W on Zn's site near the interface of amorphous Al2O3 on amorphous InGaZn4O7 (0.0 Å into the amorphous Al2O3 from interface 1) was studied in hybrid DFT (HSE06) (remark: one site in one model; this method missed its lab check), where its +4/+3 trap level above the valence band edge of amorphous InGaZn₄O₇ equals 1.76 eV. I trapped at a vacancy of Ru in RuSi (Pm-3m) (I next to 8 Si and 6 Ru) was studied in DFT (r2SCAN), where its minimum I-Si distance equals 2.73 Å, its minimum I-Ru distance equals 2.95 Å and its distance from I to the nearest ideal Ru lattice site (vacant) equals 0.00 Å. AlI₃ on Al/Ni-terminated NiAl(110) with 2.4 dmap nm⁻² preadsorbed (1.64 nm² cell, dmap: 1-dimethylamino-2-propoxide) was studied in r2SCAN+rVV10//rev-vdW-DF2 (remark: the same calculation in rev-vdW-DF2 missed its lab check on clean surfaces; it may split as it lands; the layer has a lower arrangement that the search missed; the clean surface's cell may differ in width), where its coverage-induced change in adsorption energy from the clean surface (positive if weaker) equals 0.39 eV. Within rev-vdW-DF2, the reaction Co(acac)2* → Co(CH3C(O)CC(CH3)O)(acac)* + H* on Co/Si-terminated CoSi2(110) (acac: acetylacetonate) is found to have a length of the breaking C-H bond in the transition state of 1.83 Å, a magnitude of the imaginary frequency at the transition state in the rigid-slab approximation of 625 cm^-1, a total net Bader charge of the adsorbed species in the TS geometry of -2.32 e and a ZPE(TS) − ZPE(reactant state) of -0.21 eV. Dissolved Ag in nickel disilicide (Fm3̄m, #225) (rich limits from the elemental reference phases or the onset of spontaneous vacancy formation, neglecting secondary compound phases) was studied in RPBE on r2SCAN geometries (remark: the same calculation in r2SCAN missed its lab check; this route is in doubt), where its Q (V_Ni mechanism, equilibrium, Ni-rich, from the most stable site) equals 7.79 eV, its equilibrium activation energy Q for diffusion via Si vacancies in the Ni-rich limit, measured from its lowest-energy site equals 1.49 eV, its equilibrium activation energy Q for diffusion via Ni vacancies in the Si-rich limit, measured from its lowest-energy site equals 5.44 eV and its Q (V_Si mechanism, equilibrium, Si-rich, from the most stable site) equals 1.95 eV. Within DFT (r2SCAN), an aluminum-site vacancy next to a nitrogen-site vacancy (V_Al–V_N) in aluminum nitride (spin-polarized, total moment 0 μB at charge state 0 and 1 μB at charge state -1) (remark: a lower electronic state was found; such values missed their lab check) is found to have a relaxation energy in charge state 0, from the equilibrium geometry of charge state -1 of 0.97 eV, a Huang–Rhys factor in charge state 0, starting from the geometry of charge state -1 of 28, an effective phonon frequency ħΩ for charge state 0 in the 0/-1 configuration coordinate diagram of 30 meV, a relaxation energy in charge state -1, from the equilibrium geometry of charge state 0 of 1.38 eV, a Huang–Rhys factor in charge state -1, starting from the geometry of charge state 0 of 35 and an effective phonon frequency ħΩ for charge state -1 in the 0/-1 configuration coordinate diagram of 35 meV. Within LAK on r2SCAN geometries, an O atom (bonded to 1 Ga and 3 Zn at 1.85 to 2.08 Å) in amorphous Ga-Zn-O with Ga:Zn = 1:1 (quenched, defect-free, sample ID 8) (remark: such values missed their lab check; a learned potential made the glass) is found to have an oxygen-17 quadrupolar coupling C_Q of -3.12 MHz. Ge₂PtY (Immm, #71) (r²SCAN geometry, a < b < c setting) was studied in LAK + Boltzmann transport with a constant relaxation time (remark: the same calculation in r2SCAN missed its lab check on Hall coefficients for a constant mean free path; so anisotropic that a polycrystal's value can lie far from the mean), where its ordinary low-field Hall coefficient RH for B ∥ a at 295 K (negative for electrons) equals 12.2 ×10⁻¹⁰ m³/C, its ordinary RH (B ∥ b, B → 0, 295 K) equals 3.86 ×10⁻¹⁰ m³/C, its low-field ordinary Hall coeff. (295 K, B ∥ c, n-type negative) equals 7.66 ×10⁻¹⁰ m³/C and its orientationally averaged weak-field ordinary Hall coefficient at 295 K equals 7.90 ×10⁻¹⁰ m³/C. Cleavage on the (100) plane of boron phosphide (F4̄3m, #216) (complementary P- and B-terminated surfaces, initial interplanar distance 1.13 Å at the cleavage plane) was studied in DFT (r2SCAN) (remark: not checked against measurements; may depend on the slab's thickness), where its relaxed work of separation W_sep in the 1×1 surface cell (both surfaces combined) equals 7.39 J/m², its rigid W_sep (both faces together, unrelaxed) equals 7.80 J/m² and its rigid W_sep per broken bond equals 2.50 eV. A Ga atom (bonded to 6 O at 1.91 to 2.08 Å) in amorphous In-Ga oxide (In:Ga = 2:1) (defect-free, quenched sample 5) was studied in r2SCAN with semicore states (remark: such values missed their lab check; a learned potential made the glass), where its quadrupole interaction constant C_Q of the ⁷¹Ga nucleus equals 12.8 MHz. A chlorine-on-oxygen substitution next to a silicon-on-zirconium substitution (Cl_O–Si_Zr) in monoclinic zirconia (charge 0, spin 1/2, on the O site with 3 Zr at a mean 2.09 Å, about C1 symmetry, nucleus: Cl with 1 Si at 2.35 Å, 2 Zr at 2.54 Å and 1 O at 2.70 Å, part of the defect, 2.54 Å from the atom with the most spin) was studied in DD-PBE0 on HSE06 geometries (remark: this charge is never the stable one; the isotropic part lacks core polarization), where its isotropic hyperfine parameter A_iso of chlorine-35 equals 0.47 MHz and its anisotropic HFCC b for ³⁵Cl (A∥ = a_iso + 2b) equals 0.64 MHz. Within ωB97X-D3(BJ), the transition state of the gas-phase abstraction Ti(CH3CH(CH3)O)4 + CH3 → Ti(CH3CH(CH3)O)3(CH3C(CH3)O) + CH4 (doublet path) is found to have a d(C–H) of the breaking bond of 1.27 Å, a C–H Mayer BO (bond being broken) of 0.56, a length of the forming C–H bond of 1.46 Å and a Mayer bond order of the incipient C···H bond of 0.47.